DFT results

* Sc2Cu4Ga3Al (P-4m2, No. 115), Zn dopant on a Cu site (site 1 of 3), 1 in 16: DFT-r2SCAN lattice constant a 3.910 Å, lattice constant c 10.30 Å, mean distance from the doped site to its 4 nearest neighbours 2.470 Å, change in volume per atom 0.450 %
* Sn2Ge3 (Cm), Bi substituting for Sn (site 1 of 4), 1 in 12: DFT-r2SCAN lattice constant a 7.441 Å, lattice constant b 4.292 Å, lattice constant c 17.76 Å, mean distance from the doped site to its 4 nearest neighbours 2.816 Å, change in volume per atom 1.661 %
* Mg2Ni3In (P63/mmc, No. 194): DFT-r2SCAN lattice constant a 5.101 Å, lattice constant c 7.941 Å, density 6.301 g/cm³, mean distance to the nearest neighbour 2.554 Å, shortest distance between two atoms 2.357 Å
* YRh2Zn3 (P6/mmm), Ag substituting for Rh, 1 in 12: DFT-r2SCAN lattice constant a 5.251 Å, lattice constant c 4.175 Å, mean distance from the doped site to its 6 nearest neighbours 2.638 Å, change in volume per atom 0.740 %
* Ag2TeS2Se (Cmc21), As substituting for Se, 1 in 4: DFT-r2SCAN lattice constant a 11.21 Å, lattice constant b 8.622 Å, lattice constant c 6.556 Å, mean distance from the doped site to its 3 nearest neighbours 2.552 Å, change in volume per atom -1.822 %
* Ta2Nb2W7Mo (P3m1, No. 156): DFT-r2SCAN lattice constant a 4.534 Å, lattice constant c 11.09 Å
* Cd2Zn4STe5 (P1), Al substituting for Zn (site 2 of 4), 1 in 8: DFT-PBEsol lattice constant a 4.359 Å, lattice constant b 7.505 Å, lattice constant c 11.46 Å, mean distance from the doped site to its 4 nearest neighbours 2.687 Å, change in volume per atom 1.712 %
* PdNiGe (P4/nmm, No. 129), Ga dopant on a Ni site, 12.5% Ga: DFT-r2SCAN lattice constant a 3.629 Å, lattice constant c 6.285 Å, mean distance from the doped site to its 8 nearest neighbours 2.533 Å, change in volume per atom 2.247 %
* Zr6MnSi2 (P-62m), Bi substituting for Si, 16.7% Bi: DFT-r2SCAN lattice constant a 7.539 Å, lattice constant c 3.625 Å, mean distance from the doped site to its 9 nearest neighbours 3.016 Å, change in volume per atom 2.727 %
* enargite (Cu3AsS4), Fe dopant on a Cu site (site 1 of 2), 1 in 12: DFT-r2SCAN lattice constant a 7.405 Å, lattice constant b 6.428 Å, lattice constant c 6.149 Å, mean distance from the doped site to its 4 nearest neighbours 2.274 Å, change in volume per atom 1.093 %
* γ-CuTi-type TiAg, In dopant on a Ti site, 1 in 16: DFT-r2SCAN lattice constant a 2.897 Å, lattice constant c 8.223 Å, mean distance from the doped site to its 12 nearest neighbours 2.902 Å, change in volume per atom 0.712 %
* MgLa2CoO6 (R-3, No. 148), Rh dopant on a Co site, 1 in 4: DFT-r2SCAN lattice constant a 5.518 Å, lattice constant c 13.23 Å, mean distance from the doped site to its 6 nearest neighbours 1.971 Å, change in volume per atom 1.675 %